formula  case  functional  remark  core-level shift (CLS) of Si 2p from its mean binding energy at interior sites of the silicon layer [eV]
SiO2 on Si(001) under 1.5% biaxial tension  Si atom (bonded to 4 O at 1.61 to 1.63 Å; 1.1 Å into the amorphous SiO2 from the interface) in a stack  HSE06 ΔSCF  atoms' shifts narrowly missed their lab check; one small model of the interface; the frozen core made Si's shifts 12% too large in test molecules; includes this model's interface dipole  3.76
HfO2/SiO2 on Si(001) (model 2)  Si atom (bonded to 1 H at 1.49 Å and 3 Si at 2.32 to 2.37 Å; 0.7 Å into the Si from the Si/SiO2 interface at the channel's upper face) in a stack  r2SCAN ΔSCF on HSE06 geometries  atoms' shifts narrowly missed their lab check; one small model of the interface; the frozen core made Si's shifts 12% too large in test molecules  0.09